First-principles data

ScZrIn (space group P63/mmc) by DFT (r2SCAN) => unit cell dimension a 5.036 Å, lattice parameter c 6.159 Å
Tl2InTiCl6 (space group R-3), Pt substituting for Ti, 1 in 4 by r2SCAN+rVV10 => maximum spin magnetic moment on a single atom 0.843 Bohr magnetons